DFT results

We ran HISS on an O dangling bond (backed by one Hf) near the interface of amorphous HfO2 on monolayer WS2 (2.0 Å into the amorphous HfO2 from interface 1) (remark: one site in one model; shallow levels aren't counted) and found that its stable charge with the Fermi level at the VBM of monolayer WS2 is 1 e and its stable charge with the Fermi level at the CBM of monolayer WS2 is -1 e.